DFT results

According to r2SCAN-D4//ωB97X-D3(BJ), the gas-phase ligand exchange Pt(CH3)2(cod) + SiH3N(CH3)2 → Pt(N(CH3)2)(CH3)(cod) + SiH3CH3 (cod: 1,5-cyclooctadiene) (remark: not checked against measurements) has a reaction enthalpy at 298 K of 40.2 kJ/mol.
At the PW6B95-D3(BJ)//ωB97X-D3(BJ) level, the gas-phase proton-transfer reaction NbF$_5$ + PH$_3$ → Nb(PH$_2$)F$_4$ + HF (remark: the same calculation in ωB97M-V missed its lab check on transition metals' reaction enthalpies) shows a reaction enthalpy at 298 K of 112.7 kJ/mol.
At the ωB97M-V//ωB97X-D3(BJ) level, the gas-phase ligand exchange NbH2F3 + BH3 → NbH3F2 + BH2F (remark: not checked against measurements) shows a reaction enthalpy at 298 K of -27.1 kJ/mol, a Gibbs energy of reaction at 100 °C and 1 bar of -32.2 kJ/mol, a Gibbs energy of reaction at 200 °C and 1 bar of -33.5 kJ/mol, a Gibbs energy of reaction at 300 °C and 1 bar of -34.8 kJ/mol and a Gibbs energy of reaction at 400 °C and 1 bar of -36.0 kJ/mol.
At the ωB97M-V//ωB97X-D3(BJ) level, the gas-phase reaction MoH2Cp2 + SiF(OSiH3)3 → MoH2CpF + Si(OSiH3)3(cyclo[CHCHCHCHCH]) (second reactant: a molecular model of a fluoride; surface modeled: silica) (remark: not checked against measurements) shows a reaction enthalpy at 298 K of 250.0 kJ/mol, a Gibbs energy of reaction at 100 °C and 1 bar of 240.5 kJ/mol, a Gibbs energy of reaction at 200 °C and 1 bar of 237.7 kJ/mol, a Gibbs energy of reaction at 300 °C and 1 bar of 234.7 kJ/mol and a Gibbs energy of reaction at 400 °C and 1 bar of 231.7 kJ/mol.
According to PW6B95-D3(BJ)//ωB97X-D3(BJ), the gas-phase protolysis Rh(EtCp)(cod) + N2H4 → Rh(NH2NH)(cod) + EtCpH (EtCpH: 1-ethylcyclopentadiene, cod: 1,5-cyclooctadiene) (remark: the same calculation in ωB97M-V missed its lab check on transition metals' reaction enthalpies) has a reaction enthalpy at 298 K of 132.7 kJ/mol.
At the PW6B95-D3(BJ)//ωB97X-D3(BJ) level, the gas-phase protolysis TaCl4I + HI → TaCl3I2 + HCl (remark: the same calculation in ωB97M-V missed its lab check on transition metals' reaction enthalpies) shows a reaction enthalpy at 298 K of 9.5 kJ/mol.
According to r2SCAN-D4//ωB97X-D3(BJ), the gas-phase protolysis Pt(MeCp)(CH3)3 + CH3SH → Pt(CH3S)(MeCp)(CH3)2 + CH4 (remark: the same calculation in ωB97M-V missed its lab check on transition metals' reaction enthalpies) has a reaction enthalpy at 298 K of -78.8 kJ/mol.
At the ωB97M-V//ωB97X-D3(BJ) level, the gas-phase conversion of RuF5 to Ru(SiCl3)F4 via silylation by Si2Cl6 with release of SiCl3F (remark: not checked against measurements; a species has a lower, rearranged form) shows a reaction enthalpy at 298 K of -309.8 kJ/mol, a Gibbs energy of reaction at 100 °C and 1 bar of -312.8 kJ/mol, a Gibbs energy of reaction at 200 °C and 1 bar of -313.7 kJ/mol, a Gibbs energy of reaction at 300 °C and 1 bar of -314.7 kJ/mol and a Gibbs energy of reaction at 400 °C and 1 bar of -315.6 kJ/mol.